First-principles data

HSE06 hybrid DFT gives rhombohedral GeSi6 [R-3m] a calculated largest Eg near the Fermi energy of 1.088 eV and a calculated energy separation between the highest filled and lowest empty states of 1.088 eV.
HSE06 hybrid DFT predicts that a neutral sulfur-site vacancy (VS) in trigonal Pb6S2Se3Te [P-3m1] (supercell size: 36 atoms) has a calculated largest Eg near the Fermi energy of 0.499 eV and a calculated energy separation between the highest filled and lowest empty states of 0.499 eV.
HSE06 hybrid DFT predicts that CsBiNb2O7 [Pmc21] has a calculated largest Eg near the Fermi energy of 4.018 eV and a calculated energy separation between the highest filled and lowest empty states of 4.018 eV.
HSE06 hybrid DFT gives orthorhombic BeZn7Te8 [Amm2] a calculated largest Eg near the Fermi energy of 2.398 eV and a calculated energy separation between the highest filled and lowest empty states of 2.398 eV.
DD-RSH-CAM gives monoclinic TiGeN2O [Cc] a calculated largest Eg near the Fermi energy of 5.077 eV and a calculated energy separation between the highest filled and lowest empty states of 5.077 eV.
HSE06 hybrid DFT predicts that neutral arsenic on the phosphorus site (AsP) (next to 4 Al) in orthorhombic In2Al3P2As3 [Imm2] (supercell size: 30 atoms) has a calculated largest Eg near the Fermi energy of 1.800 eV and a calculated energy separation between the highest filled and lowest empty states of 1.800 eV.
DFT (PBEsol) predicts that a neutral molybdenum-site vacancy (VMo) in trigonal thallium aluminum molybdate [P-3m1] (supercell size: 36 atoms) has a calculated largest Eg near the Fermi energy of 1.260 eV and a calculated energy separation between the highest filled and lowest empty states of 1.260 eV.
HSE06 hybrid DFT predicts that chalcopyrite CuInS2 [I-42d] has a calculated largest Eg near the Fermi energy of 1.211 eV and a calculated energy separation between the highest filled and lowest empty states of 1.211 eV. As measured, CuInS2 (I-42d) has a band gap of 1.53 eV (chalcopyrite, 300 K).